Crystal  System  Method  Remark  E − 0.25 E(perovskite KTaO3) − 0.75 E(perovskite KNbO3) [meV per formula unit]
perovskite-phase KTaO3 with Nb occupying 6 of the Ta sites in 8 formula units  quasi-random site occupation (one cell), zero-stress geometry  HSE06 on r²SCAN+rVV10 geometries  not checked against measurements  8.6